Calculated properties

With DFT-LDA, we obtain for AlGa3P2As2 (Fmm2) an energy of mixing from Al2PAs and Ga2PAs in the P-4m2 structure of 2.564 meV/atom.
With GFN1-xTB (tight binding), we obtain for orthorhombic AlGaPAs (No. 24) an energy of mixing from Al2PAs and Ga2PAs in the P-4m2 structure of -40.70 meV/atom.
With HSE06 hybrid DFT, we obtain for orthorhombic Al₃GaP₂As₂ (No. 42) (remark: doubtful: it includes the strain energy of another functional's geometry) an energy of mixing from Al2PAs and Ga2PAs in the P-4m2 structure of 1.950 meV/atom.